With scalar-relativistic CCSD(T), we obtain for a pair of neutral F and Hg atoms in vacuum (lowest electronic state found, relative to the separated-atom limit) (remark: not checked against measurements) an interatomic potential energy U(r) at r = 0.25 Å of 6960.8 eV, an interatomic potential energy U(r) at r = 0.3 Å of 4474.9 eV, an interatomic potential energy U(r) at r = 0.35 Å of 3007.1 eV, an interatomic potential energy U(r) at r = 0.4 Å of 2103.5 eV, an interatomic potential energy U(r) at r = 0.45 Å of 1512.5 eV and an interatomic potential energy U(r) at r = 0.5 Å of 1105.3 eV.
Calculations on a pair of neutral Al and Rh atoms in vacuum (lowest electronic state found, relative to the separated-atom limit) with scalar-relativistic MP2 (remark: not checked against measurements) yield an interatomic potential energy U(r) at r = 0.2 Å of 10611.5 eV, an interatomic potential energy U(r) at r = 0.25 Å of 6502.7 eV, an interatomic potential energy U(r) at r = 0.3 Å of 4262.6 eV, an interatomic potential energy U(r) at r = 0.35 Å of 2961.3 eV, an interatomic potential energy U(r) at r = 0.4 Å of 2123.4 eV and an interatomic potential energy U(r) at r = 0.45 Å of 1524.0 eV.
With scalar-relativistic Hartree-Fock, we obtain for a pair of neutral As and Te atoms in vacuum (lowest electronic state found, relative to the separated-atom limit) (remark: not checked against measurements) an interatomic potential energy U(r) at r = 0.8 Å of 518.3 eV, an interatomic potential energy U(r) at r = 0.9 Å of 318.2 eV, an interatomic potential energy U(r) at r = 1 Å of 200.3 eV, an interatomic potential energy U(r) at r = 1.1 Å of 130.0 eV, an interatomic potential energy U(r) at r = 1.2 Å of 86.45 eV and an interatomic potential energy U(r) at r = 1.3 Å of 58.16 eV.
With scalar-relativistic MP2, we obtain for an isolated pair of neutral Nb and W atoms (lowest electronic state found, relative to the separate atoms) (remark: not checked against measurements; lacks spin-orbit coupling, which matters here; far from CCSD(T), as second order isn't enough) an interatomic potential energy U(r) at r = 1.4 Å of 19.21 eV, an interatomic potential energy U(r) at r = 1.5 Å of 6.741 eV, an interatomic potential energy U(r) at r = 1.6 Å of -1.001 eV and an interatomic potential energy U(r) at r = 1.8 Å of -7.891 eV.
With scalar-relativistic LDA, we obtain for a pair of neutral B and Ge atoms in vacuum (lowest electronic state found, relative to the separated-atom limit) (remark: not checked against measurements) an interatomic potential energy U(r) at r = 1.4 Å of 1.120 eV, an interatomic potential energy U(r) at r = 1.5 Å of -0.997 eV and an interatomic potential energy U(r) at r = 1.6 Å of -2.260 eV.
Calculations on an isolated pair of neutral Ge and Mo atoms (lowest electronic state found, relative to the separate atoms) with scalar-relativistic PBE0 (remark: not checked against measurements) yield an interatomic potential energy U(r) at r = 0.3 Å of 8503.9 eV, an interatomic potential energy U(r) at r = 0.35 Å of 5720.8 eV, an interatomic potential energy U(r) at r = 0.4 Å of 3956.1 eV, an interatomic potential energy U(r) at r = 0.45 Å of 2843.8 eV, an interatomic potential energy U(r) at r = 0.5 Å of 2097.1 eV and an interatomic potential energy U(r) at r = 0.6 Å of 1103.9 eV.
With scalar-relativistic r2SCAN, we obtain for an isolated pair of neutral Mo and Ba atoms (lowest electronic state found, relative to the separate atoms) (remark: not checked against measurements) an interatomic potential energy U(r) at r = 0.35 Å of 8792.4 eV, an interatomic potential energy U(r) at r = 0.4 Å of 6058.8 eV, an interatomic potential energy U(r) at r = 0.45 Å of 4366.1 eV, an interatomic potential energy U(r) at r = 0.5 Å of 3239.4 eV, an interatomic potential energy U(r) at r = 0.6 Å of 1847.1 eV and an interatomic potential energy U(r) at r = 0.7 Å of 1069.2 eV.
Calculations on an isolated pair of neutral B and Se atoms (lowest electronic state found, relative to the separate atoms) with scalar-relativistic MP2 (remark: not checked against measurements) yield an interatomic potential energy U(r) at r = 1.4 Å of -1.713 eV and an interatomic potential energy U(r) at r = 1.5 Å of -3.737 eV.
Calculations on a pair of neutral Rh and Pd atoms in vacuum (lowest electronic state found, relative to the separated-atom limit) with scalar-relativistic r2SCAN (remark: not checked against measurements) yield an interatomic potential energy U(r) at r = 0.35 Å of 8240.7 eV, an interatomic potential energy U(r) at r = 0.4 Å of 5642.7 eV, an interatomic potential energy U(r) at r = 0.45 Å of 4020.5 eV, an interatomic potential energy U(r) at r = 0.5 Å of 2962.9 eV, an interatomic potential energy U(r) at r = 0.6 Å of 1690.4 eV and an interatomic potential energy U(r) at r = 0.7 Å of 975.0 eV.
With scalar-relativistic CCSD(T), we obtain for an isolated pair of neutral He and Na atoms (lowest electronic state found, relative to the separate atoms) (remark: not checked against measurements) an interatomic potential energy U(r) at r = 0.25 Å of 359.9 eV, an interatomic potential energy U(r) at r = 0.3 Å of 243.1 eV, an interatomic potential energy U(r) at r = 0.35 Å of 173.3 eV, an interatomic potential energy U(r) at r = 0.4 Å of 129.8 eV, an interatomic potential energy U(r) at r = 0.45 Å of 101.7 eV and an interatomic potential energy U(r) at r = 0.5 Å of 82.40 eV.
Calculations on an isolated pair of neutral C and Ru atoms (lowest electronic state found, relative to the separate atoms) with scalar-relativistic ωB97M-V (remark: not checked against measurements) yield an interatomic potential energy U(r) at r = 1 Å of 24.73 eV, an interatomic potential energy U(r) at r = 1.1 Å of 10.17 eV, an interatomic potential energy U(r) at r = 1.2 Å of 1.903 eV, an interatomic potential energy U(r) at r = 1.3 Å of -2.701 eV and an interatomic potential energy U(r) at r = 1.4 Å of -5.083 eV.
With scalar-relativistic LDA, we obtain for a pair of neutral Rb and Lu atoms in vacuum (lowest electronic state found, relative to the separated-atom limit) (remark: not checked against measurements) an interatomic potential energy U(r) at r = 0.35 Å of 8941.6 eV, an interatomic potential energy U(r) at r = 0.4 Å of 6098.2 eV, an interatomic potential energy U(r) at r = 0.45 Å of 4297.4 eV, an interatomic potential energy U(r) at r = 0.5 Å of 3087.9 eV, an interatomic potential energy U(r) at r = 0.6 Å of 1616.2 eV and an interatomic potential energy U(r) at r = 0.7 Å of 903.8 eV.
With scalar-relativistic r2SCAN, we obtain for a pair of neutral C and Kr atoms in vacuum (lowest electronic state found, relative to the separated-atom limit) (remark: not checked against measurements) an interatomic potential energy U(r) at r = 0.4 Å of 910.0 eV, an interatomic potential energy U(r) at r = 0.45 Å of 658.6 eV, an interatomic potential energy U(r) at r = 0.5 Å of 488.8 eV, an interatomic potential energy U(r) at r = 0.6 Å of 288.1 eV, an interatomic potential energy U(r) at r = 0.7 Å of 180.5 eV and an interatomic potential energy U(r) at r = 0.8 Å of 114.3 eV.
Calculations on a pair of neutral Be and Sn atoms in vacuum (lowest electronic state found, relative to the separated-atom limit) with scalar-relativistic Hartree-Fock (remark: not checked against measurements) yield an interatomic potential energy U(r) at r = 0.125 Å of 9145.5 eV, an interatomic potential energy U(r) at r = 0.15 Å of 6667.4 eV, an interatomic potential energy U(r) at r = 0.2 Å of 3965.7 eV, an interatomic potential energy U(r) at r = 0.25 Å of 2521.2 eV, an interatomic potential energy U(r) at r = 0.3 Å of 1664.5 eV and an interatomic potential energy U(r) at r = 0.35 Å of 1142.2 eV.
Calculations on a pair of neutral Mo and Hf atoms in vacuum (lowest electronic state found, relative to the separated-atom limit) with scalar-relativistic Hartree-Fock (remark: not checked against measurements) yield an interatomic potential energy U(r) at r = 0.35 Å of 10134.5 eV, an interatomic potential energy U(r) at r = 0.4 Å of 6944.1 eV, an interatomic potential energy U(r) at r = 0.45 Å of 4867.0 eV, an interatomic potential energy U(r) at r = 0.5 Å of 3421.3 eV, an interatomic potential energy U(r) at r = 0.6 Å of 1790.5 eV and an interatomic potential energy U(r) at r = 0.7 Å of 1015.8 eV.
With scalar-relativistic CCSD(T), we obtain for a pair of neutral Kr and La atoms in vacuum (lowest electronic state found, relative to the separated-atom limit) (remark: not checked against measurements; less sure, as one determinant describes the pair poorly) an interatomic potential energy U(r) at r = 2.2 Å of 4.421 eV.
Calculations on a pair of neutral Re and Hg atoms in vacuum (lowest electronic state found, relative to the separated-atom limit) with scalar-relativistic Hartree-Fock (remark: not checked against measurements; lacks spin-orbit coupling, which matters here) yield an interatomic potential energy U(r) at r = 1.2 Å of 139.4 eV, an interatomic potential energy U(r) at r = 1.3 Å of 93.17 eV, an interatomic potential energy U(r) at r = 1.4 Å of 63.97 eV, an interatomic potential energy U(r) at r = 1.5 Å of 44.73 eV, an interatomic potential energy U(r) at r = 1.6 Å of 31.44 eV and an interatomic potential energy U(r) at r = 1.8 Å of 15.15 eV.
With scalar-relativistic MP2, we obtain for an isolated pair of neutral Ge and Re atoms (lowest electronic state found, relative to the separate atoms) (remark: not checked against measurements; lacks spin-orbit coupling, which matters here; less sure, as one determinant describes the pair poorly) an interatomic potential energy U(r) at r = 1.3 Å of 45.53 eV and an interatomic potential energy U(r) at r = 1.5 Å of 16.89 eV.
Calculations on a pair of neutral Sc and Kr atoms in vacuum (lowest electronic state found, relative to the separated-atom limit) with scalar-relativistic Hartree-Fock (remark: not checked against measurements) yield an interatomic potential energy U(r) at r = 0.25 Å of 8179.3 eV, an interatomic potential energy U(r) at r = 0.3 Å of 5353.4 eV, an interatomic potential energy U(r) at r = 0.35 Å of 3720.9 eV, an interatomic potential energy U(r) at r = 0.4 Å of 2621.0 eV, an interatomic potential energy U(r) at r = 0.45 Å of 1843.5 eV and an interatomic potential energy U(r) at r = 0.5 Å of 1337.4 eV.
Calculations on a pair of neutral As and Pb atoms in vacuum (lowest electronic state found, relative to the separated-atom limit) with scalar-relativistic Hartree-Fock (remark: not checked against measurements) yield an interatomic potential energy U(r) at r = 0.8 Å of 610.1 eV, an interatomic potential energy U(r) at r = 0.9 Å of 376.1 eV and an interatomic potential energy U(r) at r = 1 Å of 234.1 eV.
Calculations on a pair of neutral Rh and Ir atoms in vacuum (lowest electronic state found, relative to the separated-atom limit) with scalar-relativistic CCSD(T) (remark: not checked against measurements) yield an interatomic potential energy U(r) at r = 0.4 Å of 7812.6 eV and an interatomic potential energy U(r) at r = 1 Å of 245.8 eV.
With scalar-relativistic Hartree-Fock, we obtain for a pair of neutral Tc and Pd atoms in vacuum (lowest electronic state found, relative to the separated-atom limit) (remark: not checked against measurements) an interatomic potential energy U(r) at r = 2.2 Å of 0.367 eV.
Calculations on a pair of neutral Ga and Rb atoms in vacuum (lowest electronic state found, relative to the separated-atom limit) with scalar-relativistic PBE0 (remark: not checked against measurements) yield an interatomic potential energy U(r) at r = 0.6 Å of 1043.6 eV, an interatomic potential energy U(r) at r = 0.7 Å of 578.3 eV, an interatomic potential energy U(r) at r = 0.8 Å of 336.8 eV, an interatomic potential energy U(r) at r = 0.9 Å of 208.3 eV, an interatomic potential energy U(r) at r = 1 Å of 135.0 eV and an interatomic potential energy U(r) at r = 1.1 Å of 90.08 eV.
Calculations on a pair of neutral Y and La atoms in vacuum (lowest electronic state found, relative to the separated-atom limit) with scalar-relativistic r2SCAN (remark: not checked against measurements; r2SCAN's free La atom has a configuration that isn't the lowest in CCSD(T)) yield an interatomic potential energy U(r) at r = 1.8 Å of 9.870 eV, an interatomic potential energy U(r) at r = 2 Å of 3.202 eV, an interatomic potential energy U(r) at r = 2.2 Å of -0.027 eV and an interatomic potential energy U(r) at r = 2.4 Å of -1.210 eV.